Relaxed structures from a DFT study of Na on Zn's site next to a vacancy of O in ZnO (P63mc)

They can include metastable forms, forms that only their symmetry keeps from distorting, and reference structures, such as a clean host or a free molecule. Many lattices were held, and may come from another functional. Learned potentials proposed many of the starting structures, and made any amorphous part.

A supercell with the defect (1 Na, 35 O and 35 Zn atoms, charge +1), relaxed in r2SCAN:
71
Lattice="1.6177 -8.4059 -5.2115 -1.6177 8.4059 -5.2115 9.7063 0 -5.2115" pbc="T T T"
O 8.092 -0.926 -13.658
Zn 9.716 -1.865 -13.04
Zn 8.133 0.913 -12.987
O 9.689 -1.88 -11.07
O 6.494 3.747 -11.053
O 8.079 6.533 -11.065
O 8.065 -4.677 -11.048
O 6.509 -1.839 -11.035
O 8.11 0.943 -11.036
O 4.873 0.932 -10.904
Zn 4.848 -1.016 -10.459
Zn 3.177 1.918 -10.512
Zn 6.447 -3.708 -10.404
Zn 9.711 -3.698 -10.429
Zn 1.602 -0.937 -10.435
Zn 8.118 -0.912 -10.405
Zn 6.548 1.903 -10.443
Zn 4.88 4.632 -10.437
Zn 8.119 4.68 -10.419
Zn 8.474 -6.334 -10.247
O 3.228 -3.733 -8.451
O 9.693 -3.747 -8.462
O 1.611 -0.933 -8.472
O -0.028 1.885 -8.488
O 3.196 1.907 -8.472
O 1.592 4.693 -8.49
O 4.859 4.694 -8.475
O 8.087 -6.554 -8.402
O 6.471 -3.724 -8.432
O 4.844 -0.952 -8.435
O 8.086 -0.93 -8.434
Zn 4.828 0.946 -8.392
O 6.482 1.886 -8.424
O 8.076 4.672 -8.448
O 4.899 -6.555 -8.284
Zn 1.611 -4.674 -7.854
Zn 4.843 -4.679 -7.845
Zn 8.077 -4.641 -7.801
Zn 3.203 -1.874 -7.842
Zn 6.478 -1.862 -7.826
Zn 9.703 -1.876 -7.824
Zn 1.584 0.934 -7.829
Zn 8.11 0.933 -7.839
Zn -0.002 3.738 -7.821
Zn 3.217 3.787 -7.826
Zn 6.458 3.763 -7.821
Zn 1.566 6.528 -7.79
Zn 4.897 6.53 -7.777
Zn 6.471 -7.478 -7.708
O 3.227 -7.489 -5.864
O 1.572 -4.689 -5.871
O 3.212 -1.859 -5.854
O 1.539 0.866 -5.909
O 8.088 0.91 -5.855
O 0.002 3.741 -5.852
O 3.259 3.879 -5.906
O 4.84 -4.613 -5.842
O 6.48 -1.859 -5.843
O 1.595 6.541 -5.837
Na 3.374 1.813 -5.27
Zn 1.661 -6.548 -5.239
Zn 3.169 -3.77 -5.241
Zn 1.576 -0.913 -5.217
Zn 8.108 -0.95 -5.196
Zn 0.058 1.874 -5.225
Zn 1.636 4.646 -5.224
Zn 4.842 -1.389 -5.034
O 1.603 -0.943 -3.246
O 4.857 -0.935 -3.189
O 0.002 1.867 -3.244
Zn 1.637 0.937 -2.651

A supercell with the defect (1 Na, 35 O and 35 Zn atoms, charge +1), relaxed in HSE06:
71
Lattice="1.6177 -8.4059 -5.2115 -1.6177 8.4059 -5.2115 9.7063 0 -5.2115" pbc="T T T"
O 8.092 -0.927 -13.659
Zn 9.717 -1.866 -13.041
Zn 8.133 0.913 -12.989
O 9.689 -1.879 -11.07
O 6.494 3.746 -11.054
O 8.078 6.534 -11.064
O 8.068 -4.677 -11.048
O 6.508 -1.84 -11.037
O 8.107 0.94 -11.038
O 4.875 0.932 -10.901
Zn 4.85 -1.016 -10.461
Zn 3.177 1.917 -10.517
Zn 6.45 -3.709 -10.408
Zn 9.714 -3.697 -10.432
Zn 1.602 -0.938 -10.434
Zn 8.116 -0.915 -10.407
Zn 6.55 1.904 -10.445
Zn 4.883 4.631 -10.436
Zn 8.12 4.68 -10.421
Zn 8.471 -6.333 -10.249
O 3.231 -3.734 -8.45
O 9.695 -3.747 -8.463
O 1.613 -0.936 -8.47
O -0.027 1.883 -8.487
O 3.199 1.904 -8.475
O 1.594 4.693 -8.488
O 4.862 4.693 -8.474
O 8.087 -6.553 -8.406
O 6.473 -3.723 -8.434
O 4.845 -0.949 -8.436
O 8.086 -0.931 -8.434
Zn 4.83 0.947 -8.405
O 6.482 1.884 -8.426
O 8.079 4.671 -8.448
O 4.899 -6.554 -8.265
Zn 1.613 -4.675 -7.854
Zn 4.846 -4.675 -7.839
Zn 8.079 -4.639 -7.803
Zn 3.206 -1.874 -7.842
Zn 6.477 -1.861 -7.828
Zn 9.704 -1.876 -7.825
Zn 1.588 0.933 -7.831
Zn 8.11 0.932 -7.841
Zn -0.001 3.738 -7.823
Zn 3.22 3.784 -7.827
Zn 6.462 3.761 -7.823
Zn 1.567 6.527 -7.792
Zn 4.897 6.528 -7.779
Zn 6.474 -7.477 -7.709
O 3.225 -7.49 -5.858
O 1.573 -4.691 -5.869
O 3.215 -1.861 -5.852
O 1.534 0.863 -5.911
O 8.084 0.912 -5.854
O 0.003 3.74 -5.852
O 3.259 3.883 -5.908
O 4.841 -4.612 -5.837
O 6.477 -1.859 -5.842
O 1.596 6.544 -5.838
Zn 1.659 -6.55 -5.238
Zn 3.169 -3.773 -5.24
Zn 1.578 -0.915 -5.219
Zn 8.106 -0.949 -5.197
Na 3.337 1.833 -5.247
Zn 0.054 1.871 -5.228
Zn 1.635 4.651 -5.225
Zn 4.842 -1.389 -5.034
O 1.604 -0.943 -3.246
O 4.858 -0.933 -3.192
O 0.003 1.865 -3.244
Zn 1.634 0.934 -2.645

A supercell with the defect (1 Na, 35 O and 35 Zn atoms, charge +1), relaxed in PBEsol:
71
Lattice="1.6177 -8.4059 -5.2115 -1.6177 8.4059 -5.2115 9.7063 0 -5.2115" pbc="T T T"
O 8.092 -0.926 -13.658
Zn 9.716 -1.866 -13.038
Zn 8.132 0.913 -12.986
O 9.687 -1.882 -11.07
O 6.495 3.748 -11.053
O 8.079 6.534 -11.065
O 8.065 -4.673 -11.049
O 6.51 -1.837 -11.036
O 8.107 0.943 -11.036
O 4.873 0.933 -10.913
Zn 4.848 -1.014 -10.461
Zn 3.177 1.917 -10.513
Zn 6.447 -3.704 -10.406
Zn 9.713 -3.699 -10.427
Zn 1.602 -0.936 -10.433
Zn 8.118 -0.912 -10.406
Zn 6.546 1.905 -10.444
Zn 4.881 4.63 -10.433
Zn 8.12 4.681 -10.418
Zn 8.492 -6.325 -10.243
O 3.23 -3.734 -8.452
O 9.694 -3.747 -8.461
O 1.612 -0.936 -8.471
O -0.029 1.886 -8.487
O 3.193 1.907 -8.473
O 1.591 4.691 -8.488
O 4.861 4.692 -8.472
O 8.088 -6.551 -8.402
O 6.47 -3.724 -8.435
O 4.844 -0.953 -8.437
O 8.086 -0.931 -8.435
Zn 4.828 0.947 -8.404
O 6.483 1.886 -8.427
O 8.078 4.672 -8.448
O 4.895 -6.554 -8.272
Zn 1.613 -4.674 -7.854
Zn 4.844 -4.678 -7.84
Zn 8.077 -4.639 -7.801
Zn 3.204 -1.875 -7.841
Zn 6.478 -1.862 -7.828
Zn 9.704 -1.876 -7.823
Zn 1.582 0.931 -7.831
Zn 8.11 0.933 -7.841
Zn -0.003 3.738 -7.819
Zn 3.218 3.788 -7.826
Zn 6.462 3.762 -7.821
Zn 1.566 6.527 -7.791
Zn 4.897 6.529 -7.777
Zn 6.471 -7.478 -7.715
O 3.225 -7.489 -5.86
O 1.574 -4.689 -5.872
O 3.209 -1.86 -5.855
O 1.529 0.861 -5.914
O 8.091 0.908 -5.858
O 0.004 3.742 -5.851
O 3.258 3.888 -5.909
O 4.841 -4.612 -5.839
O 6.484 -1.862 -5.845
O 1.594 6.544 -5.838
Na 3.373 1.811 -5.269
Zn 1.661 -6.547 -5.236
Zn 3.17 -3.772 -5.238
Zn 8.108 -0.95 -5.193
Zn 1.573 -0.915 -5.216
Zn 0.055 1.873 -5.226
Zn 1.637 4.651 -5.224
Zn 4.843 -1.408 -5.031
O 1.603 -0.942 -3.247
O 4.857 -0.937 -3.189
O 0.002 1.867 -3.246
Zn 1.633 0.936 -2.645

A supercell with the defect (1 Na, 35 O and 35 Zn atoms, charge +1), relaxed in RPBE:
71
Lattice="1.6177 -8.4059 -5.2115 -1.6177 8.4059 -5.2115 9.7063 0 -5.2115" pbc="T T T"
O 8.084 -0.92 -13.644
Zn 9.716 -1.86 -13.042
Zn 8.122 0.929 -12.983
O 8.03 -4.691 -11.051
O 9.689 -1.884 -11.071
O 8.082 6.532 -11.065
O 6.496 -1.839 -11.027
O 8.119 0.957 -11.026
O 6.482 3.746 -11.046
O 4.87 0.942 -10.9
Zn 1.611 -0.933 -10.45
Zn 3.178 1.925 -10.47
Zn 6.423 -3.71 -10.395
Zn 9.684 -3.714 -10.434
Zn 4.843 -0.997 -10.428
Zn 8.115 -0.909 -10.416
Zn 6.545 1.903 -10.413
Zn 4.861 4.646 -10.448
Zn 8.117 4.675 -10.424
Zn 8.425 -6.372 -10.276
O 9.681 -3.756 -8.465
O 1.607 -0.923 -8.482
O -0.027 1.883 -8.494
O 1.593 4.697 -8.499
O 4.841 4.706 -8.48
O 8.07 -6.566 -8.415
O 3.223 -3.732 -8.45
O 6.464 -3.725 -8.423
O 4.842 -0.943 -8.397
O 8.087 -0.934 -8.443
O 3.2 1.908 -8.435
O 6.484 1.889 -8.388
O 8.068 4.675 -8.449
Zn 4.834 0.952 -8.299
Zn 1.603 -4.672 -7.853
Zn 4.834 -4.704 -7.866
Zn 8.068 -4.658 -7.801
Zn 3.19 -1.875 -7.844
Zn 6.485 -1.865 -7.825
Zn 9.701 -1.886 -7.827
Zn 1.575 0.935 -7.813
Zn 8.125 0.927 -7.845
Zn -0.003 3.741 -7.834
Zn 3.209 3.799 -7.808
Zn 6.442 3.782 -7.823
Zn 1.576 6.532 -7.79
Zn 4.877 6.542 -7.775
Zn 6.452 -7.463 -7.691
O 3.241 -7.482 -5.879
O 1.562 -4.687 -5.87
O 4.83 -4.618 -5.858
O 3.209 -1.833 -5.858
O 1.597 0.886 -5.888
O 8.08 0.898 -5.861
O 0.001 3.742 -5.863
O 3.259 3.811 -5.883
O 6.481 -1.836 -5.843
O 1.609 6.528 -5.83
Na 3.522 1.725 -5.353
Zn 3.167 -3.753 -5.256
Zn 1.658 -6.554 -5.249
Zn 8.117 -0.954 -5.18
Zn 1.567 -0.904 -5.207
Zn 0.091 1.878 -5.228
Zn 1.645 4.624 -5.223
Zn 4.842 -1.322 -5.057
O 1.601 -0.945 -3.237
O 4.851 -0.909 -3.197
O 3.293 1.846 -3.169
O 0.01 1.869 -3.246
Zn 1.66 0.948 -2.673
